DFT results

Sr in Im-3m, (311) surface, 9.4 Å film; AM05 (remark: doubtful: it includes the strain energy of another functional's geometry); surface energy: 0.66 J/m²